Computed values

BEEF-vdW on rescaled rev-vdW-DF2 geometries gives atomic C on the Si-terminated C49-TiSi2(021) surface (axes a < c < b, 1.2 C atoms/nm², most stable site) (remark: the same calculation in rev-vdW-DF2 missed its lab check on pure metals; the real surface would probably be partly covered by its own adatoms) an E_ads = E(slab + C) − E(slab) − [E(CH4, gas) − 2 E(H2, gas)] of 1.37 eV.
RPBE//r2SCAN+rVV10 gives the reaction Sb2(g) → Sb2* (adsorption of a growth species) on clean InAs(001) β2(2×4) (lateral cell area of 2.96 nm²) (remark: not checked against measurements) a ΔE_ads (negative when energetically favorable) of -0.93 eV.